{"formula": "fcc Au symmetric tilt Σ5 (310)/[001] GB with S solute", "case": "Au substitutional site, 0.8 Å off the boundary plane, 1 solute/0.54 nm²", "xc": "r2SCAN", "remark": "this method missed its lab check", "segregation energy relative to a substitutional site in bulk Au (negative = favorable segregation) [eV]": -0.62}